First-principles data

Calculations on the Lu$_\text{Hf}$–Cu$_\text{i}$ complex in baddeleyite-type HfO$_2$ with HSE06 yield a charge-state transition level (2+/+) referenced to the VBM of 0.85 eV, a charge-state transition level (2+/+) under the CBM of 4.83 eV, a charge-state transition level (+/0) referenced to the VBM of 2.68 eV, a donor ionization energy (+/0) of 3.01 eV, a charge-state transition level (0/2-) referenced to the VBM of 5.02 eV and a charge-state transition level (0/2-) under the CBM of 0.66 eV.
With HSE06, we obtain for I on Te's site in CsNaTe [P4/nmm] a charge-state transition level (+/0) referenced to the VBM of 2.84 eV and a donor ionization energy (+/0) of 0.06 eV.
Calculations on a H$_\text{i}$ center in Zn$_3$SeS$_2$ [Cc] with DD-RSH-CAM yield a charge-state transition level (+/-) referenced to the VBM of 2.34 eV and a charge-state transition level (+/-) under the CBM of 1.31 eV.
With r2SCAN, we obtain for F on O's site next to a vacancy of La in hexagonal La2O3 [P-3m1] (remark: F_O–v_La can rearrange into a lower defect) a charge-state transition level (2-/3-) referenced to the VBM of 4.39 eV and a charge-state transition level (3-/4-) referenced to the VBM of 4.45 eV.
With DD-RSH-CAM, we obtain for a Mn$_\text{Ga}$ center in GaHg$_2$AgS$_4$ [I$\bar{4}$2m] a charge-state transition level (+/0) referenced to the VBM of 0.11 eV, a donor ionization energy (+/0) of 1.42 eV, an acceptor ionization energy (0/-) of 0.33 eV and a charge-state transition level (0/-) under the CBM of 1.19 eV.
With r2SCAN with HSE06 band edges, we obtain for N vacancy in YAl3N4 [Cm] (site 2a at 0.57 0 0.27) (remark: further charges may be stable) an acceptor ionization energy (0/-) of 3.34 eV and a charge-state transition level (0/-) under the CBM of 0.37 eV.
With HSE06, we obtain for a H$_\text{i}$ center in Ti$_2$O$_9$P$_2$ [P$\bar{1}$] a charge-state transition level (+/0) referenced to the VBM of 3.76 eV, a donor ionization energy (+/0) of 1.04 eV, an acceptor ionization energy (0/-) of 4.78 eV and a charge-state transition level (0/-) under the CBM of 0.01 eV.
With r2SCAN+rVV10 with HSE06 band edges, we obtain for a Si$_\text{Ga}$ center in ordered CuGaTe$_{1.5}$S$_{0.5}$ [C2] a charge-state transition level (+/0) referenced to the VBM of 1.26 eV, a donor ionization energy (+/0) of 0.22 eV, an acceptor ionization energy (0/-) of 1.29 eV and a charge-state transition level (0/-) under the CBM of 0.19 eV.